DFT results

According to r2SCAN+rVV10, AuHg3Br [R-3m] has an electronic density of states at the Fermi level N(E_F) of 0.16 per eV per atom.

According to r2SCAN, tetragonal Ca3MgO4 [P4/mmm, tetragonal] has an oxygen 2p occupation number per atom of 5.4 and an oxygen 2p band centre (filled states only, valence band top at zero) of -1.23 eV.

At the r2SCAN level, tetragonal IrMn6Ru [P4/m, tetragonal] (remark: metallic, and in good metals electrons carry most of the heat) shows a Pugh ratio (K/G) of 1.69, a longitudinal sound velocity of 5.03 km/s, a transverse elastic wave velocity v_t of 2.89 km/s, an average speed of sound of 3.21 km/s, a characteristic Debye temperature Θ of 399 K and a minimum lattice contribution to the thermal conductivity of 1.0 W m⁻¹ K⁻¹.

At the r2SCAN level, LaAlO3 [P21/c] shows an avg. Bader vol. (La) of 19.5 Å^3, an avg. Bader vol. (Al) of 3.6 Å^3 and an avg. Bader vol. (O) of 17.8 Å^3.

At the r2SCAN level, orthorhombic B4NiZr [Pbam, orthorhombic] shows a CIELAB lightness L* of 72, an a* value of 0.00, a b* of 6 and a chroma C* of 6.

According to r2SCAN, RaPdTeO6 [P312] has a zz component of the Ra electric-field-gradient tensor in its principal axis system of -43.6 ×10²¹ V/m², an asymmetry parameter of the electric field gradient at Ra of 0.00, a zz component of the Te electric-field-gradient tensor in its principal axis system of 4.85 ×10²¹ V/m², an asymmetry parameter of the electric field gradient at Te of 0.00, a zz component of the O electric-field-gradient tensor in its principal axis system of -12.5 ×10²¹ V/m² and an asymmetry parameter of the electric field gradient at O of 0.68.

At the r2SCAN+rVV10 shifted to the HSE06 gap level, monoclinic Cl5DyLiTl [C2/c, monoclinic] shows a n(589 nm) at 13° from c of 1.78, an index of refraction along b at a wavelength of 589 nm of 1.84 and a principal refractive index at 589 nm (33° from a) of 1.85.

At the r2SCAN level, tetragonal Al2Ga2Sn [I4/mmm, tetragonal] shows a ΔE_f of 0.13 eV/atom.

According to r2SCAN+U, trigonal MoO6PaZr [P-31c, trigonal] has a protactinium 6d occupation number per atom of 1.6, a protactinium 6d band centre (filled states only, valence band top at zero) of -4.11 eV, a protactinium 5f occupation number per atom of 1.5, a protactinium 5f band centre (filled states only, valence band top at zero) of -2.57 eV, a zirconium 4d occupation number per atom of 1.7 and a zirconium 4d band centre (filled states only, valence band top at zero) of -3.85 eV.

At the r2SCAN+rVV10 level, TlBiIn2I6 [R3] shows a nearest-neighbour Bi–I distance of 3.08 Å, a nearest-neighbour Tl–I distance of 3.36 Å and a nearest-neighbour In–I distance of 3.45 Å.

According to r2SCAN+U, SrMn(PO4)2 [P-3] has a band-gap shift per unit pressure of 22.2 meV/GPa, a calculated volume deformation potential of the band gap a_V of -1.43 eV, a calculated logarithmic volume derivative of the minimum direct bandgap of -1.67 eV, a logarithmic volume derivative of the magnetic moment of 0.16 and a hydrostatic bulk modulus of 64.4 GPa.

At the r2SCAN level, orthorhombic La3MnSi2 [Pnma, orthorhombic] shows a zz component of the Mn electric-field-gradient tensor in its principal axis system of 6.89 ×10²¹ V/m², an asymmetry parameter of the electric field gradient at Mn of 0.27, an absolute value of the nuclear quadrupole coupling constant of manganese of 55.0 MHz and a highest nuclear quadrupole resonance frequency of manganese of 16.3 MHz.

According to r2SCAN+rVV10, orthorhombic Bi3Y5 [Pnma, orthorhombic] has a D(E_F) with spin-orbit interaction of 0.45 per eV per atom.

At the r2SCAN level, Zn3In5 [Cmmm] shows a CIELAB lightness L* of 96, an a* value of 0.00, a b* of 0.00 and a chroma C* of 0.00.

According to r2SCAN+rVV10, hexagonal BaLiP [P63/mmc, hexagonal] has a compression modulus of 43 GPa.

At the r2SCAN shifted to the HSE06 gap level, orthorhombic AsFLi4 [Cmc21, orthorhombic] shows a real part of the refractive index for E ∥ a at 589 nm of 2.44, an index of refraction along b at a wavelength of 589 nm of 2.51 and a refractive index at 589 nm for light polarized along c of 2.47.